Computed values

Q: What does PBEsol give for Cu substituting for Al at the Σ7 (321)[-111] symmetric tilt grain boundary in CsCl-type NiAl (one solute atom per 0.92 nm²) (remark: not checked against measurements)?
A: The segregation energy from a substitutional site in bulk NiAl (negative if bound) (most stable site) is -0.36 eV.